When BaCu2GeS4 in P3121 is calculated with DFT-r2SCAN, the specific isochoric heat capacity c_v at T = 298 K is 0.394 kJ/(kg K).
When WCu2Te4 in No. 111 is calculated with r2SCAN+rVV10, the specific isochoric heat capacity c_v at T = 298 K is 0.204 kJ/(kg K).